DFT results

Q: What does r2SCAN meta-GGA give for the Ti_{Hf}–Nᵢ center in monoclinic HfO₂ (P2₁/c, #14) (spin magnetic moments of 1 and 0 μB in charge states 0 and -1, respectively) (remark: one charge is never the lowest (negative U); the host also self-traps holes; such barriers missed their lab check, and real ones can be far lower)?
A: The hole capture barrier from Marcus theory (initial charge state -1) is 0.03 eV.

Q: What does DD-PBE0 on HSE06 geometries give for the Fe_{Ga}–Si_{Ga} center in α-GaN (charge +1, spin 5/2, about C1 symmetry, nucleus: Fe with 4 N at 1.95 to 2.03 Å, part of the defect and with the most spin)?
A: The spin-up minus spin-down electron count in the atom's Voronoi cell is 4.074 electrons.

Task: estimate the PBE0-D3(BJ)/SMD//B3LYP-D4 result for the aqueous cleavage of the Si-O bond of Si-OH at a corner of the cage Si4O6, whose other corners bear H (a cluster model of SiO2) by HF2⁻ (3 additional explicit water molecules, 1 M etchant, associative mechanism) (remark: this method missed its lab check).
Answer: ΔGPC relative to isolated reactants (T = 25 °C) -3.6 kJ mol⁻¹

Q: What does LAK on r2SCAN geometries give for an In atom (with a share of the trapped electrons; neighbours O at 2.17, 2.18, 2.19 and 2.30 Å; nearest metal In at 2.87 Å; 2.07 Å from the defect) at an O vacancy holding one H (charge -1; as H on metal; the missing O was bonded to 4 In; nearest metals In at 2.0 Å, In at 2.1 Å, In at 2.3 Å, In at 2.4 Å and In at 3.8 Å) in amorphous In-Ga-O with In:Ga = 1:1 (remark: such values missed their lab check, which had only other elements; a learned potential made the glass; it may ionize in a larger cell; metals trap two of the electrons, and in HSE06 such forms are almost never as stable as charge +1)?
A: The C_Q(¹¹⁵In) is 347 MHz and the quadrupolar asymmetry parameter ηQ is 0.62.

Q: What does PBEsol on HSE06 geometries give for F on O's site next to F on O's site in alpha-quartz GeO2 (P3121) (charge -1, spin 1/2, about C1 symmetry, nucleus: F with 1 Ge at 1.73 Å, part of the defect, 2.58 Å from the atom with the most spin) (remark: this charge is never the stable one; in a test radical the isotropic part was over 25% off the all-electron value)?
A: The isotropic part of the fluorine-19 hyperfine coupling is 355 MHz and the ¹⁹F dipolar hyperfine coupling T (A∥ = A_iso + 2T) is 28.2 MHz.

Q: What does r2SCAN meta-GGA give for an In atom (bonded to 5 O; to 6 O without the defect; 2.07 Å from the defect) at an O vacancy (charge 0; the missing O was bonded to 3 In; nearest metals In at 1.7 Å, In at 1.8 Å, In at 2.1 Å, In at 3.5 Å and In at 3.8 Å) in amorphous In-Zn-O with In:Zn = 5:1 (remark: such values missed their lab check, which had only other elements; a learned potential made the glass; it may ionize in a larger cell)?
A: The C_Q(¹¹⁵In) is 204 MHz and the quadrupolar asymmetry parameter ηQ is 0.49.

Q: What does r2SCAN meta-GGA give for InGaZnO4 (R3m) with Ta on 4% of the Ga sites (4.9×10²⁰ cm⁻³) (crystal with Ga and Zn in separate layers, periodic array of neutral dopants, at the undoped r2SCAN lattice, no spin-orbit coupling) (remark: not checked against measurements)?
A: The theoretical host Eg without dopants is 1.749 eV.

Task: estimate the r2SCAN+rVV10 result for wurtzite Zn0.67Mg0.33O with Li on 4.17% of the cation sites and compensating vacancies on 2.08% of the O sites (stress-free, one quasi-random Zn30Mg16Li2O47 cell).
Answer: mean wurtzite internal parameter u 0.3861